Simulation summary

Calculations on HfTi2C in #65 with PET-MAD-S 1.6 (machine-learned potential) (remark: without LO-TO splitting) yield a highest zone-center phonon of 609 cm-1. With EAM (force field), we obtain for TiMo8 in #12 (remark: without LO-TO splitting) a highest zone-center phonon of 291 cm-1. Calculations on BaVNiP2 in #119 with PBEsol (remark: without LO-TO splitting) yield a highest zone-center phonon of 419 cm-1. Calculations on TiAgAl2 in #99 with PBEsol (remark: without LO-TO splitting) yield a highest zone-center phonon of 314 cm-1. With PBEsol, we obtain for Nb6NiCu in I4/mmm (remark: without LO-TO splitting) a highest zone-center phonon of 236 cm-1. Calculations on Ti2NbPd8 in #12 with MACE-MPA-0 (machine-learned potential) (remark: without LO-TO splitting) yield a highest zone-center phonon of 218 cm-1. With SevenNet-l3i5 (machine-learned potential), we obtain for Ti3Zn2Ga in #123 (remark: without LO-TO splitting) a highest zone-center phonon of 264 cm-1. Calculations on Co4Pd2Ni in #160 with EAM (force field) (remark: without LO-TO splitting) yield a highest zone-center phonon of 305 cm-1.